r2SCAN+U predicts that Li3Ni4FeO8 (No. 139) has a formation enthalpy of -1.5 eV/atom. r2SCAN+rVV10 predicts that cryolite-type Na3ScF6 has a formation enthalpy of -3.5 eV/atom. DFT-PBE predicts that Cu5ZnAl3 (No. 189) has a formation enthalpy of -0.1 eV/atom. DFT-r2SCAN gives Na2MgSiO4 (No. 33) a formation enthalpy of -2.7 eV/atom. DFT-r2SCAN gives NaCN phase III a formation enthalpy of -0.3 eV/atom. When NaCN (Fm-3m) is measured, the formation enthalpy is -89.79 kJ/mol (298 K). r2SCAN+rVV10 predicts that MnPtO3 (No. 161) has a formation enthalpy of -1.2 eV/atom. DFT-r2SCAN gives MnPd2Cu (Fm-3m) a formation enthalpy of -0.3 eV/atom. DFT-r2SCAN gives CoTe2 (No. 205) a formation enthalpy of -0.1 eV/atom. When CoTe2 (Pnnm) is measured, the formation enthalpy is -19.5 kcal/mol (measured at 603-723 K, corrected to 298 K with estimated heat capacity change, emf cell). r2SCAN+rVV10 gives Cs2H(SH) (P4mm) a formation enthalpy of -0.7 eV/atom. DFT-r2SCAN gives Cs3Sn2Br9 (No. 156) a formation enthalpy of -1.4 eV/atom. DFT-r2SCAN predicts that YAlSiS (P3m1) has a formation enthalpy of -1.1 eV/atom. r2SCAN+rVV10 predicts that RaBeBr4 (I41/a) has a formation enthalpy of -1.8 eV/atom. r2SCAN+rVV10 predicts that KSn2I4Br (No. 140) has a formation enthalpy of -0.9 eV/atom. DFT-r2SCAN predicts that SrVO2(PO4) (P21/c) has a formation enthalpy of -2.8 eV/atom. DFT-r2SCAN predicts that KSn2F5 (P3) has a formation enthalpy of -2.6 eV/atom. DFT-PBEsol predicts that RhGaGe (F-43m) has a formation enthalpy of -0.4 eV/atom.